crystal & space group & system & method & remark & result \\
\hline
LaRhGe3 & I4mm & +2% biaxial strain in the (001) plane & DFT-PBE & - & volume 21 Å³ per atom \\
MoTiBa2O6 & Fm-3m & - & PET-OMat-S (machine-learned potential) & - & volume 14 Å³ per atom \\
copper bismuth oxide (CuBiO$_{2}$) & P3m1 & at 8 GPa & PBE+D3 & - & volume 15 Å³ per atom \\
Ti6TaVC4 & Cm & - & SevenNet-0 (machine-learned potential) & without LO-TO splitting & highest-frequency Γ mode without LO–TO splitting 643 1/cm \\